Computed values

Q: What does PET-MAD-S 1.6+D3(BJ) (machine-learned potential) give for 8H-SiC [P63mc] (+1.6% uniaxial strain along [1-100], other dimensions held)?
A: The E_strained − E_unstrained is 3.791 meV atom⁻¹ and the uniaxial stress (tension positive) is 7.244 GPa.

Task: estimate the LDA+U result for marcasite-type FeSe2 [Pnnm] ((010)-plane biaxial strain: -1%).
Answer: E_strained − E_unstrained 3.362 meV atom⁻¹ and direction-averaged in-plane stress σip (positive for tension) -3.302 GPa

Q: What does GFN1-xTB (tight binding) give for rhombohedral Al2As4Ga3Sb [R3m] ((0001)-plane biaxial strain: +2.4%)?
A: The E_strained − E_unstrained is 9.607 meV atom⁻¹ and the direction-averaged in-plane stress σip (positive for tension) is 2.579 GPa.

Task: estimate the SevenNet-0 (machine-learned potential) result for tetragonal NbVZn6 [P4/mmm] ((001)-plane biaxial strain: -1.5%).
Answer: E_strained − E_unstrained 2.823 meV atom⁻¹ and direction-averaged in-plane stress σip (positive for tension) -2.099 GPa